compound	system	method	remark	C 1s XPS chemical shift vs. the equivalent site in the defect-free crystal [eV]	C 1s core-level binding energy shift relative to the average over C sites in the perfect crystal [eV]
4H-silicon carbide	complex formed by arsenic at the silicon position and gallium at the silicon position, 4H polytype, charge 0, on the Si site with 4 C at 1.88 to 1.89 Å and the Si site with 4 C at 1.89 to 1.90 Å, atom: C with 2 Si at 1.86 Å, 1 As at 1.89 Å and 1 Ga at 2.01 Å, 1.9 Å from the defect	HSE06 ΔSCF on r2SCAN geometries	such values missed their lab check	0.20	0.23